Simulation summary

gaseous AlH3(PMe3), name: trihydrido(trimethylphosphine)aluminium by ωB97X-D3(BJ) -> ZPVE 3.681 eV
gaseous SbHBr⁺, singlet, cation of: bromohydridoantimony by ωB97X-D3(BJ) -> ZPVE 0.189 eV
gaseous Ta(NEt2)2⁺, singlet, rearranged, cation of: bis(diethylamido)tantalum by ωB97X-D3(BJ) (remark: a ground state's spin is unsure) -> ZPVE 7.619 eV
gaseous IF6⁺, singlet, cation of: iodine hexafluoride by ωB97X-D3(BJ) -> ZPVE 0.455 eV, minimum harmonic frequency ω_min 215 cm⁻¹, highest harmonic vibrational frequency 813 cm⁻¹